First-principles data

| formula | system | functional | remark | result |
|---|---|---|---|---|
| amorphous SiO2 surface carrying 4.1 × 10¹⁴ OH/cm² | band of the scissor of CH2 bonded to C and N (mixed with the antisymmetric deformation of CH3 bonded to C; the lower in wavenumber of 2 such; one mode per cell) at the reacting site before the step O-H* + O-Hf(NEtMe)3* → (O)2Hf(NEtMe)2* + HNEtMe (earlier: Hf(NEtMe)4 binds at O-H and loses NEtMe as HNEtMe), cell area 1.5 nm² | r²SCAN+rVV10 | not checked against measurements; one small patch, and a learned potential made the glass | infrared band strength per cell for out-of-plane polarisation 0.0 km/mol |
| H–Si(100)(2×1) with one Si–H bond per dimer atom | band of the C-C stretch of CH bonded to two C and Ru (the higher in wavenumber of 2 such; 2 modes per cell) at the reacting site after the step Si-H* + RuCp2 → Si-Ru(C5H5)* + CpH, cell area 1.2 nm² | rev-vdW-DF2 | not checked against measurements; the product may have lower forms | infrared band strength per cell for out-of-plane polarisation 1.6 km/mol |
| β-Si3N4(0001) with 6.0 NH2 and 6.0 NH per nm² | band of the umbrella of CH3 bonded to Si (2 modes per cell) at the reacting site after the step N-H* + SiMe3(NMe2) → N-SiMe2(NMe2)* + CH4, 1.5 nm² cell | PBEsol | not checked against measurements; the product may have lower forms | infrared band strength per cell for out-of-plane polarisation 13 km/mol |
| clean Si0.25Ge0.75(001)-2×1 | band of the antisymmetric deformation of SiH3 bonded to Si (2 modes per cell) at the reacting site after the step SiH4(g) → SiH3* + H* (at the two atoms of one dimer (bare Si and bare Si)), cell area 2.5 nm² | r²SCAN+rVV10 | not checked against measurements; this method's intensities are noisy on Si and Ge, and weak ones by twofold or more; the product may have lower forms | infrared band strength per cell for out-of-plane polarisation 2.8 km/mol |
| hydroxylated m-HfO2(-111) (2.3 terminal OH and 2.3 μ-OH per nm²) | band of the O-H stretch of OH bonded to Hf (one mode per cell) at the reacting site before the step O-H* + SiMe3Cl → O-SiMe3* + HCl, cell area 1.3 nm² | PBEsol | not checked against measurements; rough, from few k-points | IIR per cell (in-plane, x + y) 9.7 km/mol |
| Ge(100)-(2×1), with one H on each dimer atom | band of the C-H stretch of CH2 bonded to C and N (the higher in wavenumber of 2 such; one mode per cell) at the reacting site after the step Ge-H* + Hf(NEtMe)4 → Ge-Hf(NEtMe)3* + HNEtMe, 1.3 nm² cell | rev-vdW-DF2 | not checked against measurements; the product may have lower forms | infrared band strength per cell for out-of-plane polarisation 0.1 km/mol |
| surface-hydroxylated α-Al2O3(0001) with bridge-bonded OH at an areal density of 15.3 nm⁻² | band of the O-H stretch of hydrogen-bonded OH bonded to two Al and Hf (2 modes per cell) at the reacting site after the step O-H* + HfCl4 → O-HfCl3* + HCl, cell area 1.4 nm² | rev-vdW-DF2 | not checked against measurements; the product may have lower forms | infrared band strength per cell for out-of-plane polarisation 11 km/mol |